Simulation summary

HfFe4Pt (space group F-43m), spins up-up-down-down
functional: WC
electronic density of states near the Fermi level (within about 0.2 eV): 1.577 states/eV per atom
highest spin magnetic moment among all atomic sites: 1.642 μB
total energy with respect to the ferromagnetically initialised state: 215.8 meV per Fe atom

CoAl₅ (space group P4/mmm, no. 123)
functional: PET-OMat-S (machine-learned potential)
remark: without LO-TO splitting
maximum zone-center phonon frequency (no LO-TO splitting): 312 cm-1

La₂Ni₃MnPb₄ (space group P4̄m2, no. 115)
functional: DFT-HSE06
remark: not the ground state
volume: 23 Å³/atom

Al₂IrCrO₈ (space group Cmmm, no. 65)
functional: DFT-r2SCAN
mass per unit volume: 6.193 g/cm^3
⟨dNN⟩: 1.883 Å
lattice parameter along the a axis: 6.168 Å
cell length b: 6.315 Å
lattice parameter c: 5.867 Å
average distance from the Al site to its 6 nearest neighbors: 1.898 Å

AuVF6 (space group R-3), +1% uniaxial strain along [0001]
functional: GW (G0W0 from PBEsol)
calculated band gap Eg: 2.5 eV

BaCu₃O₄ (space group Cmmm, no. 65), +2.25% uniaxial strain parallel to [001]
functional: DFT-PBEsol
remark: doubtful
highest spin magnetic moment among all atomic sites: 0.173 μB
ΔE vs. the undeformed cell: 1.017 meV/atom

Nb₅Ir₇ (space group Pmm2, no. 25), +1.2% (001) biaxial strain
functional: DFT-r2SCAN
electronic density of states near the Fermi level (within about 0.4 eV): 0.802 states/eV per atom
ΔE vs. the undeformed cell: 6.783 meV/atom
mean biaxial stress (tension positive): 5.564 GPa

CFN (space group Imm2, no. 44)
functional: rVV10
remark: doubtful: two programs disagree under rVV10
volume: 16 Å³/atom

Cu₂InAlSe₄ (space group Ama2, no. 40)
functional: PET-OMat-S (machine-learned potential)
bulk modulus K: 56 GPa

SrCaPt₄Sb₄ (space group P4mm, no. 99), +1.5% (001) biaxial strain
functional: DFT-PBEsol
remark: doubtful
electronic density of states near the Fermi level (within about 0.2 eV): 0.507 states/eV per atom
ΔE vs. the undeformed cell: 2.589 meV/atom

TiRh₇ (space group Fm3̄m, no. 225), +2% biaxial strain in (110), no Poisson relaxation
functional: DFT-r2SCAN
remark: doubtful: the k-mesh, or the interpolation on it, may be too coarse
electronic density of states near the Fermi level (within about 0.2 eV): 0.910 states/eV per atom

Zr₂PtCo (space group P2₁/m, no. 11)
functional: DFT-r2SCAN
volume: 18 Å³/atom